First-principles data

DFT-r2SCAN predicts that a Zn atom (bonded to 4 O; 3.69 Å from the defect) at an O vacancy holding one H (charge +1; as H on metal; the missing O was bonded to 1 In, 1 Ga and 2 Zn; nearest metals Zn at 1.8 Å, Zn at 2.1 Å, In at 2.5 Å, Ga at 2.9 Å and Zn at 3.4 Å) in a-InGaZnO (In:Ga:Zn = 4:2:3) (remark: not checked against measurements; a learned potential made the glass; without the cell's charged background, about 0.2 eV higher per unit of positive charge; with the core hole its sign may differ) has an initial-state zinc 1s core-electron binding energy minus its mean value in the film without defects of 0.23 eV and an initial-state Zn 1s core-level binding energy shift relative to the same atom in the defect-free structure of 0.10 eV.
DFT-r2SCAN gives a Zn atom (bonded to 5 O; 2.43 Å from the defect) at interstitial H (charge +1; as a hydroxyl; nearest metals Zn at 2.3 Å, Zn at 2.4 Å, In at 2.6 Å, Zn at 2.7 Å and Ga at 2.9 Å) in low-density non-crystalline InGaZnO4 (mass density 4.75 g/cm³) (remark: not checked against measurements; a learned potential made the glass; without the cell's charged background, about 0.2 eV higher per unit of positive charge; with the core hole its sign may differ) an initial-state zinc 1s core-electron binding energy minus its mean value in the film without defects of -0.16 eV and an initial-state Zn 1s core-level binding energy shift relative to the same atom in the defect-free structure of 0.27 eV.
DFT-r2SCAN gives a Zn atom (bonded to 5 O; to 4 O without the defect; 3.72 Å from the defect) at an O vacancy holding one H (charge -1; as H on metal; the missing O was bonded to 4 In; nearest metals In at 1.7 Å, In at 2.2 Å, In at 2.3 Å, In at 2.6 Å and In at 3.7 Å) in a-InGaZnO (In:Ga:Zn = 5:1:6) (remark: not checked against measurements; a learned potential made the glass; it may ionize in a larger cell; metals trap two of the electrons, and in HSE06 such forms are almost never as stable as charge +1; without the cell's charged background, about 0.2 eV higher per unit of positive charge; with the core hole its sign may differ) an initial-state zinc 1s core-electron binding energy minus its mean value in the film without defects of 0.03 eV and an initial-state Zn 1s core-level binding energy shift relative to the same atom in the defect-free structure of -0.06 eV.
DFT-r2SCAN gives a Zn atom (bonded to 4 O; 3.70 Å from the defect) at interstitial H (charge -1; as a hydroxyl; nearest metals Zn at 2.3 Å, Zn at 2.4 Å, Ga at 2.5 Å, Zn at 2.5 Å and Zn at 2.6 Å) in a-Ga-Zn-O (cation ratio Ga:Zn = 1:5) (remark: not checked against measurements; a learned potential made the glass; it may ionize in a larger cell; metals trap two of the electrons, and in HSE06 such forms are almost never as stable as charge +1; includes a lasting rearrangement of the glass; without the cell's charged background, about 0.2 eV higher per unit of positive charge; with the core hole its sign may differ) an initial-state zinc 1s core-electron binding energy minus its mean value in the film without defects of 0.44 eV and an initial-state Zn 1s core-level binding energy shift relative to the same atom in the defect-free structure of 0.09 eV.
DFT-r2SCAN predicts that a Zn atom (with a share of the trapped electrons; neighbours O at 1.98, 2.01 and 2.09 Å; nearest metal Zn at 2.57 Å; 4.43 Å from the defect) at interstitial H (charge -1; as a hydroxyl; nearest metals Zn at 2.5 Å, Zn at 2.5 Å, Zn at 2.5 Å, Zn at 2.6 Å and Zn at 3.1 Å) in a-InGaZnO (In:Ga:Zn = 1:1:4) (remark: not checked against measurements; a learned potential made the glass; metals trap two of the electrons, and in HSE06 such forms are almost never as stable as charge +1; without the cell's charged background, about 0.2 eV higher per unit of positive charge; with the core hole its sign may differ) has an initial-state zinc 1s core-electron binding energy minus its mean value in the film without defects of 0.72 eV and an initial-state Zn 1s core-level binding energy shift relative to the same atom in the defect-free structure of 0.52 eV.
DFT-r2SCAN gives a Zn atom (bonded to 4 O; 3.51 Å from the defect) at interstitial H (charge +1; as a hydroxyl; nearest metals Ga at 2.5 Å, Ga at 2.6 Å, In at 2.9 Å, In at 3.3 Å and Zn at 3.5 Å) in amorphous In-Ga-Zn oxide (In:Ga:Zn = 1:3:2) (remark: not checked against measurements; a learned potential made the glass; without the cell's charged background, about 0.2 eV higher per unit of positive charge; with the core hole its sign may differ) an initial-state zinc 1s core-electron binding energy minus its mean value in the film without defects of 0.11 eV and an initial-state Zn 1s core-level binding energy shift relative to the same atom in the defect-free structure of 0.08 eV.
DFT-r2SCAN predicts that a Zn atom (neighbours O at 1.93, 1.98, 2.00 and 2.02 Å; nearest metal In at 2.99 Å; 2.81 Å from the defect) at interstitial H (charge +1; as a hydroxyl; nearest metals Zn at 2.6 Å, In at 2.6 Å, In at 2.8 Å, Zn at 2.8 Å and Ga at 3.0 Å) in a-InGaZnO (In:Ga:Zn = 1:1:2) (remark: not checked against measurements; a learned potential made the glass; without the cell's charged background, about 0.2 eV higher per unit of positive charge; with the core hole its sign may differ) has an initial-state zinc 1s core-electron binding energy minus its mean value in the film without defects of 0.14 eV and an initial-state Zn 1s core-level binding energy shift relative to the same atom in the defect-free structure of 0.39 eV.
DFT-r2SCAN gives a Zn atom (neighbours O at 1.93, 1.95 and 2.07 Å; H at 1.77 Å; nearest metal Zn at 2.96 Å; 1.77 Å from the defect) at an O vacancy holding one H (charge +1; as H on metal; the missing O was bonded to 3 In and 1 Zn; nearest metals Zn at 2.0 Å, In at 2.1 Å, In at 2.2 Å, In at 2.7 Å and Zn at 2.8 Å) in a-In-Zn-O (cation ratio In:Zn = 1:3) (remark: not checked against measurements; a learned potential made the glass; without the cell's charged background, about 0.2 eV higher per unit of positive charge; with the core hole its sign may differ) an initial-state zinc 1s core-electron binding energy minus its mean value in the film without defects of 0.50 eV and an initial-state Zn 1s core-level binding energy shift relative to the same atom in the defect-free structure of 0.33 eV.
DFT-r2SCAN predicts that a Zn atom (bonded to 5 O; 3.84 Å from the defect) at an O vacancy (charge 0; the missing O was bonded to 3 In; nearest metals In at 2.0 Å, Zn at 2.2 Å, In at 2.4 Å, In at 2.5 Å and In at 2.9 Å) in a-InGaZnO (In:Ga:Zn = 5:1:3) (remark: not checked against measurements; a learned potential made the glass; the structure isn't a minimum in HSE06; it may ionize in a larger cell; with the core hole its sign may differ) has an initial-state zinc 1s core-electron binding energy minus its mean value in the film without defects of -0.02 eV and an initial-state Zn 1s core-level binding energy shift relative to the same atom in the defect-free structure of -0.01 eV.
DFT-r2SCAN predicts that a Zn atom (bonded to 4 O; 3.32 Å from the defect) at interstitial H (charge -1; as H on metal; nearest metals Zn at 1.6 Å, Ga at 1.8 Å, In at 3.0 Å, In at 3.2 Å and Zn at 3.3 Å) in a-InGaZnO (In:Ga:Zn = 2:1:1) (remark: not checked against measurements; a learned potential made the glass; usually not the lowest form at this charge; without the cell's charged background, about 0.2 eV higher per unit of positive charge; with the core hole its sign may differ) has an initial-state zinc 1s core-electron binding energy minus its mean value in the film without defects of 0.08 eV and an initial-state Zn 1s core-level binding energy shift relative to the same atom in the defect-free structure of 0.08 eV.
DFT-r2SCAN gives a Zn atom (bonded to 4 O; 1.97 Å from the defect) at an O vacancy (charge +2; the missing O was bonded to 2 Ga and 1 Zn; nearest metals Ga at 1.8 Å, Zn at 2.0 Å, Ga at 2.7 Å, Zn at 3.0 Å and Zn at 3.5 Å) in amorphous In-Ga-Zn oxide (In:Ga:Zn = 1:3:6) (remark: not checked against measurements; a learned potential made the glass; includes a lasting rearrangement of the glass; without the cell's charged background, about 0.2 eV higher per unit of positive charge; with the core hole its sign may differ) an initial-state zinc 1s core-electron binding energy minus its mean value in the film without defects of 0.31 eV and an initial-state Zn 1s core-level binding energy shift relative to the same atom in the defect-free structure of 0.29 eV.
DFT-r2SCAN predicts that a Zn atom (bonded to 4 O; 3.81 Å from the defect) at an O vacancy holding one H (charge -1; as H on metal; the missing O was bonded to 1 In, 1 Ga and 1 Zn; nearest metals Ga at 1.7 Å, In at 2.1 Å, Zn at 2.5 Å, Ga at 2.9 Å and Ga at 3.1 Å) in amorphous In-Ga-Zn oxide (In:Ga:Zn = 1:2:1) (remark: not checked against measurements; a learned potential made the glass; it may ionize in a larger cell; metals trap two of the electrons, and in HSE06 such forms are almost never as stable as charge +1; without the cell's charged background, about 0.2 eV higher per unit of positive charge; with the core hole its sign may differ) has an initial-state zinc 1s core-electron binding energy minus its mean value in the film without defects of -0.02 eV and an initial-state Zn 1s core-level binding energy shift relative to the same atom in the defect-free structure of 0.27 eV.
DFT-r2SCAN predicts that a Zn atom (neighbours O at 1.98, 2.01 and 2.02 Å; H at 1.69 Å; nearest metal Zn at 2.79 Å; 1.68 Å from the defect) at an O vacancy holding one H (charge -1; as H on metal; the missing O was bonded to 4 Zn; nearest metals Zn at 1.8 Å, Zn at 1.9 Å, Zn at 2.1 Å, Zn at 2.7 Å and Zn at 3.1 Å) in a-In-Zn-O (cation ratio In:Zn = 1:5) (remark: not checked against measurements; a learned potential made the glass; it may ionize in a larger cell; metals trap two of the electrons, and in HSE06 such forms are almost never as stable as charge +1; without the cell's charged background, about 0.2 eV higher per unit of positive charge; with the core hole its sign may differ) has an initial-state zinc 1s core-electron binding energy minus its mean value in the film without defects of 1.04 eV and an initial-state Zn 1s core-level binding energy shift relative to the same atom in the defect-free structure of 0.71 eV.